Computed values

compound  case  theory  remark  aluminum 2p3/2 ionisation energy referred to the adsorbate-free surface's vacuum level after calibration against a single measured line [eV]
amorphous Al2O3 with 7.2 OH per nm²  Al atom (bonded to O and 2 C, and to O of the surface) of intact adsorbed AlMe2(OiPr), coverage 0.90 per nm²  PBEsol ΔSCF on r²SCAN+rVV10 geometries  its lab check passed, but had no case like this; one small patch, and a learned potential made the glass; the surface is metastable, as it has a lower form; its calibration, in a metal, may not carry over; a bond of the surface opens  78.44